sodium barium mercury arsenide NaBaHgAs (F-43m)
functional: r²SCAN
mean electron effective mass: 0.20 m_e

HfPtSSe3 (P3m1)
functional: r2SCAN+D3(BJ)
lowest optical phonon at the zone centre (negative if imaginary): 22.75 cm⁻¹

gallium aluminum phosphide Ga2Al5P7 (R3m)
functional: r²SCAN
lowest optical phonon at the zone centre (negative if imaginary): 53.12 cm⁻¹
mean lattice thermal conductivity at 300 K: 51.22 W/(m K)
lattice thermal conductivity across the c axis at 300 K: 62.13 W/(m K)
lattice thermal conductivity along the c axis at 300 K: 29.39 W/(m K)
mean lattice thermal conductivity at 300 K with a single isotope of each element: 52.16 W/(m K)

Ge9C (R3m), in the unit cell of Si9C
functional: GGA-PBEsol
calculated band gap: 0.00 eV

MoRh2Al (P4/mmm)
functional: r²SCAN
remark: doubtful
resistivity from phonons at 300 K (in the basal plane): 10.84 μΩ cm
resistivity from phonons at 300 K (along c): 7.415 μΩ cm
electron-phonon coupling constant λ: 0.311
electrons' mean free path at 300 K: 21.36 nm

intermetallic Zr3TiAu4Al4 (C2/m)
functional: PET-OMat-S (machine-learned potential)
remark: doubtful: the cell and its end members may not have kept one structure
energy of mixing from TiAuAl and ZrAuAl in the P63/mmc structure: 4.678 meV/atom

Cd2SiS4 (I-42m)
functional: r2SCAN+D3(BJ)-ATM
volume: 24.3 Å³/atom

lithium magnesium zinc nitride Li2MgZnN2 (R3m), [11-20], [1-100] shear strain component = +1.5%
functional: HSE
calculated band gap: 2.61 eV

intermetallic Au3Cd (Pm-3m)
functional: r²SCAN
density of states within about 0.2 eV of the Fermi level: 0.298 states/eV per atom
Drude plasma energy (mean over directions): 8.659 eV
resistivity times mean free path, ρλ (mean over directions): 9.075 10⁻¹⁶ Ω m²

IrCo4 (R-3m)
functional: HSE
net magnetic moment: 1.76 μB/atom

GaAl2PAs2 (P3m1), +2.4% biaxial strain in the (0001) plane, other dimensions held
functional: r²SCAN
mean distance to the nearest neighbour: 2.443 Å
shortest distance from P to its first shell of neighbours: 2.391 Å
longest distance from P to its first shell of neighbours: 2.453 Å

CuAgCdSnS2Te2 (C2)
functional: mTASK
hole mass (harmonic mean over directions): 0.290 m_e

hexagonal ZnTiO3, +2.25% uniaxial strain parallel to [0001]
functional: r²SCAN
energy relative to the unstrained cell: 3.547 meV/atom
uniaxial stress, positive in tension: 4.925 GPa

magnesium lanthanum titanium oxide MgLa2TiO6 (R-3)
functional: MACE-MPA-0 (machine-learned potential)
lowest optical phonon at the zone centre (negative if imaginary): -38.67 cm⁻¹

intermetallic RhPt2Zn (Cmmm), biaxial ε∥ = -3%, (001) plane
functional: r²SCAN
lattice constant a: 5.350 Å
lattice constant b: 7.367 Å
lattice constant c: 2.831 Å
density: 16.62 g/cm³
mean distance to the nearest neighbour: 2.675 Å
shortest distance from Zn to its first shell of neighbours: 2.675 Å

Al3NP2 (P63mc), at 2.5 GPa
functional: r²SCAN
calculated smallest direct gap: 0.630 eV